Simulation summary

r2SCAN+rVV10 gives the etch step (*Ge)(*Si)(*SiH)GeF + HF(g) → (*Si)(*SiH)GeF2 + *GeH (HF breaking the Ge-Ge back bond) on Si0.5Ge0.5(100)-(2×1), with one H on each dimer atom (at the Ge that starts bonded to F at 1.77, Si at 2.40, Si at 2.47 and Ge at 2.44 Å, whose 2.44 Å bond breaks, 1.22 nm² cell) (remark: one random arrangement of the alloy) a length of the new germanium–fluorine bond in the reaction product of 1.75 Å and a length of the new germanium–hydrogen bond in the reaction product of 1.54 Å. r2SCAN+rVV10 predicts that the etch step (*Ge)2GeF2 + F(g) → (*Ge)GeF3 + *Ge• (F• breaking the Ge-Ge back bond; once the site has reacted with 1 F2) on Ge(111) with every top Ge atom bearing a single F (1.25 nm² surface cell) (remark: an adsorbed atom starts beneath the surface; its electronic state is in doubt) has a r(Ge–F) for the newly formed bond, product of 1.73 Å.